At the SevenNet-l3i5 (machine-learned potential) level, GeSiO4 [C2] (+4.5% biaxial strain in the (001) plane, other dimensions held) shows an E(ε) − E(0) of 15.03 meV atom⁻¹ and a direction-averaged in-plane stress σ_ip (positive for tension) of 3.219 GPa.